Task: estimate the DD-RSH-CAM result for Na(i) in cadmium telluride (CdTe).
Answer: distance from the Na atom to its nearest neighbour, Cd (charge +1) 3.03 Å